According to r²SCAN, the Sr₂P (001) surface (Fd-3m) (d_slab = 6.2 Å) has a surface energy γ of 0.4 J/m².
At the GGA-PBEsol level, a thin (10-10)-oriented layer of RuCoCu (thickness of about 9 Å, with substitution of the outermost Cu by Ni) shows a work function φ of 4.8 eV.
According to vdW-DF, the Ba₆Mg₂In (110) surface (Fmmm) (d_slab = 11.2 Å) has a DOS near EF (about ±0.2 eV) of 0.937 states/eV per atom.
At the PBEsol+SOC level, a (110) film of Co2Pt (about 7 Å thick ({100} on the underlying cubic axes)) shows a work function φ of 5.1 eV.
According to GGA-PBEsol, Zr₂Ni₂GaSb (I-42d) (remark: without LO-TO splitting) has a highest optical phonon frequency at Γ of 258 cm⁻¹.
According to r²SCAN, the Al_As defect in trisilver arsenate (P-43n) (1/4 substitution) has a DOS near EF (about ±0.4 eV) of 0.386 states/eV per atom.
At the r²SCAN level, Ag₅CuSn₂ (Fmm2) shows a lattice constant a of 9.438 Å, a unit-cell parameter b of 12.02 Å and a lattice constant c of 10.20 Å.
According to PET-OMat-S (machine-learned potential), IrCu₂ (P-3m1) has a bulk modulus B0 of 202 GPa.
According to HSE06, the Ga₅PAs₄ (100) surface (I-4m2) (d_slab = 6.0 Å) has a conduction band minimum below the vacuum level of 4.6 eV.
At the SOGGA level, the sodium trifluorocuprate (001) surface (Pnma) (d_slab = 8.1 Å) shows a total magnetic moment per atom of 0.1 μB per atom.
According to r2SCAN+D3(BJ), the CdZn₄SeTe₄ (100) surface (Imm2) (d_slab = 4.3 Å) has a conduction band minimum below the vacuum level of 2.9 eV.
At the SevenNet-l3i5 (machine-learned potential) level, Pd₈CuIn₂ (C2/m) (remark: without LO-TO splitting) shows a highest optical phonon frequency at Γ of 183 cm⁻¹.
According to AM05, LiAg₄Cu (Amm2) (remark: doubtful: it includes the strain energy of another functional's geometry) has an energy of mixing ΔE_mix (reference states: Ag₅Cu and Li₅Cu, both in space group Amm2) of -62.81 meV atom⁻¹.
According to PBEsol+DMFT, the Mn_Cr defect in quadruple perovskite YCr₄Cu₃O₁₂ (1/8 substitution) has a maximum long-time d-shell magnetic moment in the paramagnetic phase of 2.837 μ_B and a maximum equal-time d-shell moment of 3.045 μ_B.
At the HSE12s level, Ti₄Zn₂AlGa₅ (Cm) shows a computed band gap Eg of 0.0 eV.
At the BEEF-vdW level, Hf3Cu (P4/mmm) shows a DOS near EF (about ±0.4 eV) of 0.923 states/eV per atom.
According to r²SCAN, PbSn₂Te₃ (Immm) has an average volume per atom of 33 Å3/atom.
According to r²SCAN, Rh₄Cu₃NiAl₄ (Amm2) has an average volume per atom of 16 Å3/atom.
At the GGA-PBEsol level, the Pd_Ir defect in Ti₂Ir₂Au (P4/mbm) (1/12 substitution) shows a DOS near EF (about ±0.4 eV) of 0.629 states/eV per atom.
According to r2SCAN+D3(BJ)-ATM, bixbyite scandium sesquioxide has an enthalpy of formation of -3.9 eV/atom. In the lab, it shows a formation enthalpy of -1906.7 kJ/mol (298 K).
According to r²SCAN, LaYAg₂O₂ (Imma) has a mass density of 6.632 g/cm^3, an average nearest-neighbor distance of 2.469 Å, a lattice constant a of 5.556 Å, a unit-cell parameter b of 5.606 Å, a lattice constant c of 15.29 Å and an average distance from La to its 4 nearest neighbors of 2.363 Å.
At the HISS level, the Hg_Ga defect (site 2 of 2) in VGa₃ (I4/mmm) (1/27 substitution) shows a DOS near EF (about ±0.4 eV) of 0.205 states/eV per atom.
At the HSEsol level, Cu13Zn3 (P-6m2) shows a DOS near EF (about ±0.4 eV) of 0.213 states/eV per atom.
According to PET-OMat-S (machine-learned potential), the Sc₂RuCo (110) surface (Fm-3m) (d_slab = 11.0 Å) has a surface energy γ of 1.7 J/m².